[DFT (PBEsol)] Pb3ZrHf2O9 in Amm2: orientationally averaged effective hole mass (harmonic average) = 0.572 mₑ
[HSE06@PBE] B1 MgS(001) slab, 7.8 Å film: computed smallest direct gap = 4.313 eV